First-principles data

r²SCAN gives hexagonal perovskite Ba5Nb4O15 a mean linear CTE at room temperature of 12.9 ppm/°C, an average linear thermal expansion coefficient between 300 and 1000 K of 13.9 ppm/°C, an αL (full QHA, 300 K) of 14.4 ppm/°C, a Grüneisen parameter γ at room temperature of 1.97, an isochoric temperature derivative of pressure at room temperature of 4.6 MPa/K and a relative volume increase due to zero-point motion of 0.62 % of volume.